DFT results

| compound | system | functional | remark | result |
|---|---|---|---|---|
| LaCl3(10-10) | reaction La(CF3COO)2* + Cl* → La vacancy + LaCl(CF3COO)2(g) at a top La atom (originally bonded to 8 Cl), 1.96 nm² cell | HSE06-D3(BJ)//r2SCAN+rVV10 | not checked against measurements | desorption energy of the etch product 5.11 eV |
| hydroxylated m-HfO₂(-111) slab with 2.3 singly coordinated and 2.3 bridge-bonded OH groups per nm² of surface | O atom (bonded to C, and to Hf of the surface; one of 3 alike) of intact adsorbed dicobalt hexacarbonyl tert-butylacetylene, adsorption density 0.76 nm⁻² | PBEsol ΔSCF on r2SCAN+rVV10 geometries | not checked against measurements; less sure, as electrons probably drifted into a level that the hole pulls down | core-level O 1s binding-energy shift (relative to O bonded to C in gaseous CCTBA) -0.23 eV |